DFT results

Task: estimate the LDA against the same mixture result for WNiIr [P21/m, no. 11] (compare: mixture).
Answer: E(compound) − E(competing-phase mixture) in DFT-LDA 31 meV/atom

Q: What does LDA against the same mixture give for ThSnF6 [P3, no. 143] (compare: mixture)?
A: The E(compound) − E(competing-phase mixture) in DFT-LDA is 21 meV/atom.

Q: What does LDA against the same mixture give for Ra2SrMoO6 [I4/m, no. 87] (compare: mixture)?
A: The E(compound) − E(competing-phase mixture) in DFT-LDA is -67 meV/atom.

Q: What does LDA against the same mixture give for La2O2I [P4/nmm, no. 129] (compare: mixture)?
A: The E(compound) − E(competing-phase mixture) in DFT-LDA is 69 meV/atom.

Q: What does LDA against the same mixture give for Li2MnO2 [P-3m1] (compare: mixture)?
A: The E(compound) − E(competing-phase mixture) in DFT-LDA is 229 meV/atom.

Task: estimate the LDA against the same mixture result for Be6B2O9 [P21, no. 4] (compare: mixture).
Answer: E(compound) − E(competing-phase mixture) in DFT-LDA 9 meV/atom

Q: What does LDA against the same mixture give for ScNi2Al3 [P6/mmm, no. 191] (compare: mixture)?
A: The E(compound) − E(competing-phase mixture) in DFT-LDA is 42 meV/atom.

Task: estimate the LDA against the same mixture result for ThOs3B2 [P6/mmm] (compare: mixture).
Answer: E(compound) − E(competing-phase mixture) in DFT-LDA 33 meV/atom

Task: estimate the LDA against the same mixture result for VCo5Pt2 [Amm2] (compare: mixture).
Answer: E(compound) − E(competing-phase mixture) in DFT-LDA 16 meV/atom

Q: What does LDA against the same mixture give for ordered HgSe0.25S0.75 [Pm, no. 6] (compare: mixture)?
A: The E(compound) − E(competing-phase mixture) in DFT-LDA is 47 meV/atom.

Task: estimate the LDA against the same mixture result for RhIr3S6 [R3, no. 146] (compare: mixture).
Answer: E(compound) − E(competing-phase mixture) in DFT-LDA 12 meV/atom

Q: What does LDA against the same mixture give for Al3B2P3O12(PO4)2 [I-4, no. 82] (compare: mixture)?
A: The E(compound) − E(competing-phase mixture) in DFT-LDA is 31 meV/atom.

Q: What does LDA against the same mixture give for Na2LiScO2(N3)2 [C2/m] (compare: mixture)?
A: The E(compound) − E(competing-phase mixture) in DFT-LDA is 12 meV/atom.

Task: estimate the LDA against the same mixture result for SrCa2Zr2O7 [Cmc21, no. 36] (compare: mixture).
Answer: E(compound) − E(competing-phase mixture) in DFT-LDA 31 meV/atom

Q: What does LDA against the same mixture give for SmMnB2 [Pnma] (compare: mixture)?
A: The E(compound) − E(competing-phase mixture) in DFT-LDA is 106 meV/atom.

Q: What does LDA against the same mixture give for BaBeSi [P63/mmc, no. 194] (compare: mixture)?
A: The E(compound) − E(competing-phase mixture) in DFT-LDA is 152 meV/atom.

Q: What does LDA against the same mixture give for BiGaO3 [Cm, no. 8] (compare: mixture)?
A: The E(compound) − E(competing-phase mixture) in DFT-LDA is 3 meV/atom.

Q: What does LDA against the same mixture give for KGe3NbO9 [P-6c2, no. 188] (compare: mixture)?
A: The E(compound) − E(competing-phase mixture) in DFT-LDA is 88 meV/atom.

Q: What does LDA against the same mixture give for K2PtP2 [Cmcm, no. 63] (compare: mixture)?
A: The E(compound) − E(competing-phase mixture) in DFT-LDA is 46 meV/atom.

Task: estimate the LDA against the same mixture result for FeNiSi [P63/mmc, no. 194] (compare: mixture).
Answer: E(compound) − E(competing-phase mixture) in DFT-LDA 60 meV/atom

Q: What does LDA against the same mixture give for LiBO2 [I-42d] (compare: mixture)?
A: The E(compound) − E(competing-phase mixture) in DFT-LDA is -80 meV/atom.

Task: estimate the LDA against the same mixture result for Ba2NdBiO6 [P21/c] (compare: mixture).
Answer: E(compound) − E(competing-phase mixture) in DFT-LDA -66 meV/atom

Q: What does LDA against the same mixture give for TaO2 [P21/c, no. 14] (compare: mixture)?
A: The E(compound) − E(competing-phase mixture) in DFT-LDA is 10 meV/atom.

Q: What does LDA against the same mixture give for K4CrSe2Cl3 [R-3m, no. 166] (compare: mixture)?
A: The E(compound) − E(competing-phase mixture) in DFT-LDA is 40 meV/atom.